compound  space group  system  method  result
NiPd2Zn3  P4/mmm, #123  (100)-oriented surface, terminated by half a layer of Zn over NiPd2  DFT (r2SCAN)  shift of the outer Zn atoms toward the vacuum, relative to the slab midplane -0.14 Å
trigonal Te  P3121  (10-11) surface, ending in Te over Te and Te  r2SCAN+rVV10  shift of the outer Te atoms toward the vacuum, relative to the slab midplane -0.33 Å
Mg2Cd3TeS4  I-4m2  (100) surface, ending in Mg2Cd3TeS4 over Mg2Cd3TeS4  r2SCAN+rVV10  shift of the outer Mg atoms toward the vacuum, relative to the slab midplane -0.42 Å; shift of the outer Te atoms toward the vacuum, relative to the slab midplane 0.53 Å
GaPdY2  P21/m, #11  (001)-oriented surface, terminated by Y over Pd  DFT (r2SCAN)  shift of the outer Y atoms toward the vacuum, relative to the slab midplane -0.23 Å
InS3Si  P-31m, #162  (0001)-oriented surface, terminated by 3 S over Si  r2SCAN+rVV10  shift of the outer S atoms toward the vacuum, relative to the slab midplane 0.00 Å
Ga4O8Ti  C2/m, #12  (20-1)-oriented surface, terminated by O over Ga  DFT (r2SCAN)  shift of the outer O atoms toward the vacuum, relative to the slab midplane 0.05 Å
ScAlTeO6  P-31c  (10-12) surface, ending in 2 O over 2 O and AlTe  DFT (r2SCAN)  shift of the outer O atoms toward the vacuum, relative to the slab midplane -0.01 Å
HfNb2C3  P-3m1  (0001) surface, ending in half a plane of Hf over C  DFT (r2SCAN)  shift of the outer Hf atoms toward the vacuum, relative to the slab midplane -0.25 Å
BaO8Sr2V2  R-3m, #166  (0001)-oriented surface, terminated by Sr over 3 O  DFT (r2SCAN)  shift of the outer Sr atoms toward the vacuum, relative to the slab midplane -0.20 Å
Ca2CuInRh  Imm2, #44  (010)-oriented surface, terminated by Ca over RhCuIn  DFT (r2SCAN)  shift of the outer Ca atoms toward the vacuum, relative to the slab midplane -0.15 Å
CaCo2Si2  I4/mmm  (101) surface, ending in Si over Co  DFT (r2SCAN)  shift of the outer Si atoms toward the vacuum, relative to the slab midplane 0.07 Å
B4Fe2V  Immm, #71  (112)-oriented surface, terminated by B over FeB  DFT (r2SCAN)  shift of the outer B atoms toward the vacuum, relative to the slab midplane -0.07 Å
La4O12Zr3  P-1, #2  (010)-oriented surface, terminated by O over ZrO  DFT (r2SCAN)  shift of the outer O atoms toward the vacuum, relative to the slab midplane -0.01 Å
YTe3  Cmcm  (010) surface, ending in 2 Te over Y  r2SCAN+rVV10  shift of the outer Te atoms toward the vacuum, relative to the slab midplane 0.01 Å
Cd2HgO3  R-3m, #166  (10-14)-oriented surface, terminated by O over Cd  DFT (r2SCAN)  shift of the outer O atoms toward the vacuum, relative to the slab midplane -0.08 Å
AuBaSb  P63/mmc, #194  (0001)-oriented surface, terminated by half a layer of Ba over AuSb  r2SCAN+rVV10  shift of the outer Ba atoms toward the vacuum, relative to the slab midplane -0.41 Å
YBi12O20  I23  (100) surface, ending in 2 O over 2 Bi  DFT (r2SCAN)  shift of the outer O atoms toward the vacuum, relative to the slab midplane -0.17 Å
γ-Ba4O9Ta2  P63/m, #176  (0001)-oriented surface, terminated by half a layer of Ba over 3 O  DFT (r2SCAN)  shift of the outer Ba atoms toward the vacuum, relative to the slab midplane -0.31 Å
Ba4F10Sr  I4/m, #87  (312)-oriented surface, terminated by Ba4F10Sr over Ba4F10Sr  DFT (r2SCAN)  shift of the outer F atoms toward the vacuum, relative to the slab midplane -0.07 Å; shift of the outer Ba atoms toward the vacuum, relative to the slab midplane -0.11 Å; shift of the outer Sr atoms toward the vacuum, relative to the slab midplane -0.29 Å
titanium nitride (TiN)  -  (110)-oriented surface, terminated by half a layer of TiN over TiN  DFT (r2SCAN)  shift of the outer Ti atoms toward the vacuum, relative to the slab midplane -0.25 Å; shift of the outer N atoms toward the vacuum, relative to the slab midplane -0.06 Å
K2AuBi  Cmcm  (100) surface, ending in K over AuBi  r2SCAN+rVV10  shift of the outer K atoms toward the vacuum, relative to the slab midplane -0.08 Å
barium cobalt vanadate (BaCo2V2O8)  I41/acd, #142  (101)-oriented surface, terminated by O (out of CoO2) over CoO (out of CoO2) and O  r2SCAN+U  shift of the outer O atoms toward the vacuum, relative to the slab midplane -0.17 Å
CCr2LaSi2  P4/mmm, #123  (100)-oriented surface, terminated by half a layer of CrSi2 over LaCrC  DFT (r2SCAN)  shift of the outer Cr atoms toward the vacuum, relative to the slab midplane -0.23 Å; shift of the outer Si atoms toward the vacuum, relative to the slab midplane 0.22 Å
SrRh2Ge2  I4/mmm  (101) surface, ending in Ge over Rh  DFT (r2SCAN)  shift of the outer Ge atoms toward the vacuum, relative to the slab midplane 0.04 Å